DFT results

At the hybrid DFT (HSE06) level, Cd$_2$Mg$_2$SSe$_2$Te (Amm2) shows an atomic volume of 28.3 A^3/atom.

According to hybrid DFT (HSE06), Pb$_2$Rb$_2$S$_3$ (C2/m) has a computed energy band gap of 1.91 eV.

At the DFT (r2SCAN) level, SnHfS$_4$ (I-4) shows an orientationally averaged effective hole mass (harmonic average) of 1.238 m_0.

At the DFT (PBEsol) level, BiNaSe$_2$ (R-3m) (remark: doubtful) shows an average ε$_∞$ of 10.71 and a directionally averaged long-wavelength refractive index of 3.272.